Formula, Symmetry, Method, Volume [Å³ per atom]
EuRhCu4, P-6m2, r2SCAN, 15.4